Calculated properties

Calculations on ordered Zn0.5Hg0.5I2 [P-4m2, #115] (uniaxial [100] strain of -1.6%) with HSE06@PBE yield a calculated electronic band gap of 2.47 eV.
Calculations on NaBiH6 [R-3] (+1.5% biaxial strain in the (0001) plane, other dimensions held) with GGA-PBE yield an average nearest-neighbor distance ⟨dNN⟩ of 1.961 Å, a minimum first-shell coordination distance d_min of Bi of 1.913 Å and a maximum first-shell bond length around bismuth of 1.913 Å.
Calculations on In3Ga2Al3N8 [P3m1] (+2.4% uniaxial strain along [11-20]) with GGA-PBE yield an atomic volume of 13.0 Å^3/atom.
With MACE-MPA-0 (machine-learned potential), we obtain for Co1 Nb1 Ru5 Ta1 [Immm, #71] (uniaxial [100] strain of -3%) an atomic volume of 14.4 Å^3/atom.
Calculations on Cr2WMoN4 [Cm] (-2.4% biaxial strain in the (100) plane) with GGA-PBE yield a lattice parameter along the a axis of 12.04 Å, a b lattice parameter of 2.730 Å, a c lattice constant of 4.726 Å, a density ρ of 10.23 g/cm³, an average nearest-neighbor distance ⟨dNN⟩ of 2.057 Å and a minimum first-shell coordination distance d_min of W of 2.058 Å.
Calculations on Cd1 In8 Pt1 [C222, #21] with SevenNet-l3i5 (machine-learned potential) yield a ΔHf of -0.14 eV per atom.
With MACE-MPA-0 (machine-learned potential), we obtain for Co3 Pd1 Te4 [P2/m, #10] ((100) plane strained biaxially by -2.4%) an atomic volume of 18.5 Å^3/atom.
Calculations on Mg1 P2 Ru1 [R3m, #160] with vdW-DF (remark: doubtful: the average over energy may be far from the value at the Fermi level itself, and can even change the other way) yield an average DOS within approximately ±0.2 eV of the Fermi level of 0.916 states/eV per atom.
With PET-OMat-S (machine-learned potential), we obtain for Li2MgTl [Fm-3m] a frequency of the lowest Γ-point optical mode (negative values denote imaginary frequencies) of 128.2 1/cm.
With GGA-PBEsol, we obtain for ordered KTa0.5Nb0.5O3 [P4/mmm, #123] a ΔHf of -2.70 eV per atom.
Calculations on Na2PdC2 [P-3m1] with rSCAN yield an orientationally averaged effective hole mass (harmonic average) of 0.763 m_0.
Calculations on ordered Si0.5Ge0.5 [R3m, #160] ((0001) plane strained biaxially by +0.8%) with GGA-PBE yield a frequency of the lowest Γ-point optical mode (negative values denote imaginary frequencies) of 90.48 1/cm.